Simulation summary

With HSE06, we obtain for tetragonal yttrium dicarbide (#139) (+2% axial strain in the [110] direction) a lowest zone-centre optic mode frequency (negative when imaginary) of 295.4 cm-1.
With MS-PBEl, we obtain for Ag1 Cu1 In1 Pd1 (#99) a formation energy per atom of -0.1 eV/atom.
With r2SCAN, we obtain for Fr4 Na4 Se1 Te3 (#107) a directional harmonic mean hole mass ⟨1/mh*⟩⁻¹ of 0.966 mₑ, a maximum phonon frequency at Γ (simulation cell) of 185.0 cm-1 and a formation energy referenced to the P4/nmm phases of FrNaTe and FrNaSe of 7.276 meV atom⁻¹.
With r²SCAN0, we obtain for Ba2CaS3 (P-3m1) a theoretical direct gap Eg,dir of 4.334 eV.
Calculations on Hf2 Rh3 Y1 (#123) with r2SCAN yield an a-axis length of 3.229 Å, a unit cell dimension c of 10.53 Å, a ρ_calc of 11.42 g cm⁻³ and a mean nearest-neighbour distance of 2.803 Å.
With AM05, we obtain for B4As3P (P-43m) a double refraction (ne − no) of 0.000.
Calculations on Mg1 Rh1 Sc2 (#99) (under 6 GPa) with r2SCAN yield a lowest zone-centre optic mode frequency (negative when imaginary) of 144.2 cm-1.
Calculations on Al1 Mo1 N2 Ti2 (#44) (under 8 GPa) with HSE06 yield a theoretical bandgap of 0.0 eV.